Simulation summary

- t-hafnium oxide: LDA (VWN) (remark: doubtful: it includes the strain energy of another functional's geometry) relative total energy (Pca21 phase taken as zero) 22.17 meV per atom
- zirconium diselenide [P63/mmc, no. 194]: rVV10 (remark: doubtful: it includes the strain energy of another functional's geometry) relative total energy (Pca21 phase taken as zero) 27.06 meV per atom
- rutile-type zirconia [P42/mnm, no. 136]: PW91 (remark: doubtful: it includes the strain energy of another functional's geometry) relative total energy (Pca21 phase taken as zero) 23.95 meV per atom